Na3Sc3Ag6As4P2 (P321) was studied in HSE06 hybrid DFT (remark: doubtful: it includes the strain energy of another functional's geometry), where its mixing enthalpy with respect to P-62m NaScAg2As2 and P-62m NaScAg2P2 equals 0.173 meV atom⁻¹.